Q: What does DFT-PBEsol give for Ir2Na2RbK3Br12 [Cm]?
A: The ΔE_mix vs. P-3m1 Rb2NaIrBr6 and P-3m1 K2NaIrBr6 is 0.043 meV/atom.